Simulation summary

r2SCAN meta-GGA run on HfZnGa5 [P4/mmm] finished: modulus of rigidity (G) = 36 GPa, Young's modulus = 95 GPa
r2SCAN meta-GGA run on FeCoPt2 [I4/mmm] finished: modulus of rigidity (G) = 95 GPa, Young's modulus = 250 GPa
r2SCAN meta-GGA run on MgCa₃Li₆P₂N₈ [P1] finished: modulus of rigidity (G) = 44 GPa, Young's modulus = 108 GPa
r2SCAN meta-GGA run on Al₄HfC₄ [R3̄m] finished: modulus of rigidity (G) = 140 GPa, Young's modulus = 337 GPa
r2SCAN+D4 run on Ra₂P [R3̄m] finished: modulus of rigidity (G) = 5 GPa, Young's modulus = 13 GPa
r2SCAN meta-GGA run on Y₄C₇ [P2₁/c] finished: modulus of rigidity (G) = 66 GPa, Young's modulus = 167 GPa
r2SCAN meta-GGA run on Cr₃O₅ [Cmcm] finished: modulus of rigidity (G) = 97 GPa, Young's modulus = 252 GPa
DFT-LDA run on Sn₁₀Au₄Pd₁₁IrSb₆ [P3̄m1] finished: modulus of rigidity (G) = 34 GPa, Young's modulus = 94 GPa